First-principles data

KNbS2 (space group P63/mmc); r2SCAN; crystal density: 4.04 g/cc; energy relative to the most stable decomposition products: -5 meV/atom; E_coh per atom: 4.69 eV per atom
Ba3Al6Ge2O16 (space group No. 1); r2SCAN; crystal density: 3.88 g/cc; energy relative to the most stable decomposition products: 48 meV/atom; E_coh per atom: 5.96 eV per atom